DFT results

- Na4AgF3Br2 (Immm), -2% uniaxial strain along [010]: PBEsol unit-cell edge length a 3.604 Å, b-axis length 5.359 Å, lattice constant c 18.66 Å, theoretical density 3.838 g/cm^3, mean nearest-neighbour (NN) spacing 2.447 Å, d_min(Br–first shell) 2.717 Å
- Ta₅W₂C₇ (R3̄m), under 10 GPa: r²SCAN unit-cell edge length a 3.108 Å, lattice constant c 53.24 Å, theoretical density 15.17 g/cm^3, mean nearest-neighbour (NN) spacing 2.186 Å, d_min(C–first shell) 2.145 Å, largest C–ligand distance in the first coordination shell 2.219 Å
- TiNbRu₂ (Pmma), (001) in-plane biaxial strain of -2%: PBE unit-cell edge length a 4.334 Å, b-axis length 3.018 Å, lattice constant c 9.162 Å, theoretical density 9.503 g/cm^3, mean nearest-neighbour (NN) spacing 2.631 Å, d_min(Ru–first shell) 2.616 Å
- Hf2Mo2CN (Cmmm), +2% biaxial strain in the (010) plane: PBEsol unit-cell edge length a 7.112 Å, b-axis length 7.471 Å, lattice constant c 3.174 Å, theoretical density 11.32 g/cm^3, mean nearest-neighbour (NN) spacing 2.153 Å, d_min(Mo–first shell) 2.128 Å
- Cd₂InVAs₄ (I4̄): PBE unit-cell edge length a 6.091 Å, lattice constant c 11.75 Å, theoretical density 5.258 g/cm^3, mean nearest-neighbour (NN) spacing 2.492 Å
- pyrochlore Dy₂Hf₂O₇: PBEsol unit-cell edge length a 10.40 Å, theoretical density 9.370 g/cm^3, mean nearest-neighbour (NN) spacing 2.109 Å, d_min(O–first shell) 2.055 Å, largest O–ligand distance in the first coordination shell 2.252 Å
- Fe₂Co₄InSi (R3̄m): PBE unit-cell edge length a 4.082 Å, lattice constant c 20.37 Å, theoretical density 8.306 g/cm^3, mean nearest-neighbour (NN) spacing 2.392 Å, d_min(Fe–first shell) 2.390 Å, largest Fe–ligand distance in the first coordination shell 2.924 Å
- Ga₂NP (Cm): PBEsol unit-cell edge length a 12.91 Å, b-axis length 3.518 Å, lattice constant c 6.081 Å, theoretical density 4.981 g/cm^3, mean nearest-neighbour (NN) spacing 2.072 Å, conventional unit cell angle β 117.0 °
- HfNbN₂ (P6̄m2), (0001) in-plane biaxial strain of +0.5%: PBE unit-cell edge length a 3.068 Å, lattice constant c 5.546 Å, theoretical density 10.99 g/cm^3, mean nearest-neighbour (NN) spacing 2.238 Å, d_min(Hf–first shell) 2.273 Å, largest Hf–ligand distance in the first coordination shell 2.273 Å
- Ge₂SiN₄ (Cc), (100) in-plane biaxial strain of -1.5%: PBEsol unit-cell edge length a 6.792 Å, b-axis length 9.307 Å, lattice constant c 5.700 Å, theoretical density 5.180 g/cm^3, mean nearest-neighbour (NN) spacing 1.772 Å, d_min(Ge–first shell) 1.813 Å
- Ag₄TeO₅ (P1̄), (010) in-plane biaxial strain of -1%: PBEsol unit-cell edge length a 5.952 Å, b-axis length 6.261 Å, lattice constant c 8.353 Å, theoretical density 7.735 g/cm^3, mean nearest-neighbour (NN) spacing 2.057 Å, d_min(Ag–first shell) 2.076 Å
- TaFeGe (P6̄2m), (0001)-layered antiferromagnetic order: PBEsol unit-cell edge length a 6.343 Å, lattice constant c 3.615 Å, theoretical density 12.24 g/cm^3, mean nearest-neighbour (NN) spacing 2.481 Å
- SnO₂ (stannic oxide) (P3₂21), under 4 GPa: PBE unit-cell edge length a 5.035 Å, lattice constant c 6.143 Å, theoretical density 5.566 g/cm^3, mean nearest-neighbour (NN) spacing 1.965 Å, d_min(O–first shell) 1.965 Å, largest O–ligand distance in the first coordination shell 1.982 Å [experimental value: SnO2 (P42/mnm) at ambient pressure: density 7 g/cm³ (288 to 298 K)]
- GeSb₂S₂Te₂ (R3m): rev-vdW-DF2 unit-cell edge length a 4.074 Å, lattice constant c 39.43 Å, theoretical density 5.585 g/cm^3, mean nearest-neighbour (NN) spacing 2.834 Å, d_min(Te–first shell) 2.957 Å, largest Te–ligand distance in the first coordination shell 3.278 Å
- TaO₂F (tantalum dioxide fluoride) (P4/mmm), under uniaxial strain of +1.5% in the [110] direction: PBEsol unit-cell edge length a 3.873 Å, lattice constant c 4.061 Å, theoretical density 6.326 g/cm^3, mean nearest-neighbour (NN) spacing 1.960 Å, d_min(O–first shell) 1.936 Å, largest O–ligand distance in the first coordination shell 1.936 Å
- Na₂Mg₂CO (R3m): PBEsol unit-cell edge length a 3.803 Å, lattice constant c 22.08 Å, theoretical density 2.208 g/cm^3, mean nearest-neighbour (NN) spacing 2.329 Å
- SnGe₇Si₄ (Cm): PBE unit-cell edge length a 15.06 Å, b-axis length 4.042 Å, lattice constant c 9.657 Å, theoretical density 4.343 g/cm^3, mean nearest-neighbour (NN) spacing 2.439 Å, conventional unit cell angle β 105.9 °
- WMo₆C₇ (Cm): PBE unit-cell edge length a 7.590 Å, b-axis length 2.917 Å, lattice constant c 13.21 Å, theoretical density 9.587 g/cm^3, mean nearest-neighbour (NN) spacing 2.198 Å, conventional unit cell angle β 91.78 °
- In₄As₂NSb (Pm): PBE unit-cell edge length a 5.983 Å, b-axis length 4.212 Å, lattice constant c 8.588 Å, theoretical density 5.715 g/cm^3, mean nearest-neighbour (NN) spacing 2.464 Å, conventional unit cell angle β 90.39 °
- MoReS₃Se (P6̄m2): PBE+D3(BJ) unit-cell edge length a 3.138 Å, lattice constant c 24.69 Å, theoretical density 7.213 g/cm^3, mean nearest-neighbour (NN) spacing 2.418 Å
- RuRhCo8 (P3m1), -1% uniaxial strain along [11-20]: PBE unit-cell edge length a 2.572 Å, lattice constant c 20.31 Å, theoretical density 9.709 g/cm^3, mean nearest-neighbour (NN) spacing 2.486 Å, d_min(Rh–first shell) 2.545 Å, largest Rh–ligand distance in the first coordination shell 2.613 Å
- TiNbVN3 (P3m1), -1.6% biaxial strain in the (11-20) plane: PBE unit-cell edge length a 2.848 Å, lattice constant c 8.092 Å, theoretical density 6.746 g/cm^3, mean nearest-neighbour (NN) spacing 2.104 Å, d_min(Ti–first shell) 2.129 Å, largest Ti–ligand distance in the first coordination shell 2.143 Å
- Tb₂Co₂₁B₆ (Fm3̄m): PBE unit-cell edge length a 10.67 Å
- CoNiCu (P3m1): PBEsol unit-cell edge length a 2.462 Å, lattice constant c 6.100 Å, theoretical density 9.394 g/cm^3, mean nearest-neighbour (NN) spacing 2.434 Å
- ScZnAlO₄ (R3m), (0001) in-plane biaxial strain of -2%: PBEsol unit-cell edge length a 3.150 Å, lattice constant c 25.66 Å, theoretical density 4.549 g/cm^3, mean nearest-neighbour (NN) spacing 1.915 Å, d_min(Al–first shell) 1.819 Å, largest Al–ligand distance in the first coordination shell 1.899 Å
- EuTl₃Sb₂As (P6₃/mmc): PBE+U unit-cell edge length a 4.902 Å, lattice constant c 23.68 Å
- ordered Ta₀.₈₇₅Nb₀.₁₂₅ (Im3̄m): PBE unit-cell edge length a 6.638 Å, theoretical density 15.44 g/cm^3, mean nearest-neighbour (NN) spacing 2.874 Å
- WReS3Se, sheet, +3% uniaxial strain in its plane, at right angles to a shortest lattice vector: PBE unit-cell edge length a 3.161 Å, b-axis length 5.724 Å, mean nearest-neighbour (NN) spacing 2.427 Å, vertical distance between the top and bottom atoms 3.402 Å, d_min(Se–first shell) 2.526 Å, largest Se–ligand distance in the first coordination shell 2.538 Å
- CdSb (cadmium monoantimonide) (Pbca): PBE unit-cell edge length a 6.591 Å, b-axis length 8.422 Å, lattice constant c 8.721 Å, theoretical density 6.426 g/cm^3, mean nearest-neighbour (NN) spacing 2.855 Å, shortest interatomic distance involving Cd 2.855 Å [experimental value: a = 6.47 Å (300 K, on the paper's own axes), density 6.92 g/cm³ (300 K)]
- In5P3Sb2 (R3m): r²SCAN unit-cell edge length a 4.356 Å, lattice constant c 53.59 Å, theoretical density 5.150 g/cm^3, mean nearest-neighbour (NN) spacing 2.626 Å
- ordered PtGe₀.₅Si₀.₅ (Pmn2₁), (001) in-plane biaxial strain of +3%: PBE unit-cell edge length a 3.765 Å, b-axis length 5.978 Å, lattice constant c 5.898 Å, theoretical density 12.28 g/cm^3, mean nearest-neighbour (NN) spacing 2.486 Å, d_min(Si–first shell) 2.438 Å
- Ta2NbWAl12 (Pmmm): PBEsol unit-cell edge length a 3.829 Å, b-axis length 7.616 Å, lattice constant c 8.452 Å, theoretical density 6.484 g/cm^3, mean nearest-neighbour (NN) spacing 2.695 Å, d_min(W–first shell) 2.679 Å